[r2SCAN meta-GGA] LuPaO4 in P4/mmm: bulk modulus B = 218 GPa
[r2SCAN+rVV10] Li₄ThBi₂Te in R3̄m: volumetric mass density = 6.38 g/cm3, energy above the convex hull of competing phases = 6 meV/atom, E_coh per atom = 3.43 eV atom⁻¹
[RPBE] RuSiTe in P2₁/c, (011) surface plane: DFT (RPBE) adsorption energy for H* = -0.15 eV
[r2SCAN meta-GGA] Y4Ge2N in I4/mmm: bulk modulus B = 89 GPa
[r2SCAN meta-GGA] MgNiInRhO₆ in R3: mean atomic volume = 10.4 Å³/atom
[r2SCAN+rVV10] Ba₂CBi in C2: net magnetic moment μ = 0.00 Bohr magnetons per atom
[GW (G₀W₀@r2SCAN)] MgBe₂N₂ in P6₃/mmc: calculated band gap = 4.41 eV
[r2SCAN meta-GGA] HfMnHg₄ in P4/nmm: net magnetic moment μ = 0.00 Bohr magnetons per atom
[r2SCAN meta-GGA] silver tetrachloroaluminate (AgAlCl₄) in Cmmm: net magnetic moment μ = 0.00 Bohr magnetons per atom
[r2SCAN meta-GGA] Sr₈CuNiFe₂Ge₄O₂₄ in P4mm, neutral O monovacancy, O-rich limit: E_form = -0.05 eV
[r2SCAN+rVV10] AcBiO₂Te in Cmcm, (130) surface plane: surface formation energy = 0.84 J/m2
[r2SCAN meta-GGA] Sc₃Ta₂InB₈Sb in P3m1: volumetric mass density = 7.44 g/cm3, E_coh per atom = 6.29 eV atom⁻¹, density of states at the Fermi energy = 0.297 per eV per atom
[r2SCAN+rVV10] CsGaGe4Se10 in I-4: calculated band gap = 2.22 eV
[r2SCAN+rVV10] CsCu₃Ge₄Si₃S₁₂ in P4̄3n, neutral Ge monovacancy, Ge-rich limit: E_form = 2.12 eV
[r2SCAN meta-GGA] Rb2LiInF6 in Fm-3m: net magnetic moment μ = 0.00 Bohr magnetons per atom
[HSE06 hybrid DFT] Zr₂FeNiSb₂ in I4̄2d: calculated band gap = 0.95 eV